First-principles data

ScHfIrCu(110) surface in F$\bar{4}$3m, 9.1 Å film by HSE06 (remark: doubtful: it includes the strain energy of another functional's geometry) => surface energy σ 1.6 J m⁻²
LaIr$_{2}$GaGe(100) surface in P4/nmm, 6.3 Å film by HISS => calculated electronic band gap 0.0 eV
Ir$_{2}$CoNiAl$_{4}$ in P4/mmm, neutral interstitial oxygen atom, 32-atom cell by r²SCAN => largest displacement of a host atom 0.468 Å
Nb$_{2}$Mn$_{3}$Ge in P6$_{3}$/mmc, tantalum-on-niobium substitution, 1 in 12 by PET-OMat-S (machine-learned potential) => energy of substitution 0.0 eV